{"formula": "TlBa4InTa2O12", "sg": "I41/a", "xc": "r2SCAN", "magnetic moment [Bohr magnetons per atom]": 0.00}
{"formula": "monoclinic Ba3Pt2Bi7", "sg": "P2/m, monoclinic", "xc": "r²SCAN+rVV10", "magnetic moment [Bohr magnetons per atom]": 0.00}
{"formula": "tetragonal MnAl2Ge", "sg": "P4/nmm, tetragonal", "xc": "r2SCAN", "magnetic moment [Bohr magnetons per atom]": 0.00}
{"formula": "Al(NH3)PO4", "sg": "P3", "xc": "r²SCAN+rVV10", "magnetic moment [Bohr magnetons per atom]": 0.00}
{"formula": "monoclinic IrPd21Ge8Te6", "sg": "Cm, monoclinic", "xc": "r2SCAN", "magnetic moment [Bohr magnetons per atom]": 0.00}
{"formula": "orthorhombic Mg2AsN3", "sg": "Cmc21, orthorhombic", "xc": "HSE06", "magnetic moment [Bohr magnetons per atom]": 0.00}
{"formula": "hexagonal TiNbN2", "sg": "P63/mmc, hexagonal", "xc": "r2SCAN", "remark": "the magnetic order is undecided", "magnetic moment [Bohr magnetons per atom]": 0.04}
{"formula": "orthorhombic BaHfSe3", "sg": "Cmcm, orthorhombic", "xc": "r²SCAN+rVV10", "magnetic moment [Bohr magnetons per atom]": 0.00}
{"formula": "rhombohedral HgGa4As4S", "sg": "R3m, rhombohedral", "xc": "HSE06", "magnetic moment [Bohr magnetons per atom]": 0.00}
{"formula": "KBi(BO3)2", "sg": "R-3", "xc": "HSE06+D3", "magnetic moment [Bohr magnetons per atom]": 0.00}
{"formula": "monoclinic Sr29La2O32", "sg": "C2/m, monoclinic", "xc": "r2SCAN", "magnetic moment [Bohr magnetons per atom]": 0.00}
{"formula": "orthorhombic Rb2LiAlAs2", "sg": "Ibam, orthorhombic", "xc": "HSE06+D3", "magnetic moment [Bohr magnetons per atom]": 0.00}
{"formula": "chalcopyrite InGaP2", "xc": "r²SCAN+rVV10", "magnetic moment [Bohr magnetons per atom]": 0.00}
{"formula": "orthorhombic Mg5RhPd5Bi", "sg": "Pmma, orthorhombic", "xc": "r2SCAN", "magnetic moment [Bohr magnetons per atom]": 0.00}
{"formula": "monoclinic Li2In2GeSe6", "sg": "Cc, monoclinic", "xc": "r²SCAN+rVV10", "magnetic moment [Bohr magnetons per atom]": 0.00}
{"formula": "hexagonal LuMgCu", "sg": "P-62m, hexagonal", "xc": "r2SCAN", "magnetic moment [Bohr magnetons per atom]": 0.00}
{"formula": "rhombohedral Y11Hf16N28", "sg": "R-3m, rhombohedral", "xc": "r2SCAN", "magnetic moment [Bohr magnetons per atom]": 0.00}
{"formula": "triclinic Ag3AuSiO4", "sg": "P-1, triclinic", "xc": "r2SCAN", "magnetic moment [Bohr magnetons per atom]": 0.00}
{"formula": "RbBaSbO4", "sg": "Pnma", "xc": "r2SCAN", "magnetic moment [Bohr magnetons per atom]": 0.00}
{"formula": "chalcostibite-type CuSbSe2", "xc": "optB86b-vdW", "magnetic moment [Bohr magnetons per atom]": 0.00}
{"formula": "hexagonal W2SeS3", "sg": "P63/mmc, hexagonal", "xc": "r2SCAN", "magnetic moment [Bohr magnetons per atom]": 0.00}
{"formula": "monoclinic CsAlTe2", "sg": "C2/m, monoclinic", "xc": "r²SCAN+rVV10", "magnetic moment [Bohr magnetons per atom]": 0.00}
{"formula": "orthorhombic GaVO4", "sg": "C2221, orthorhombic", "xc": "r2SCAN", "magnetic moment [Bohr magnetons per atom]": 0.00}
{"formula": "monoclinic BiAuO2", "sg": "C2/c, monoclinic", "xc": "r2SCAN", "magnetic moment [Bohr magnetons per atom]": 0.00}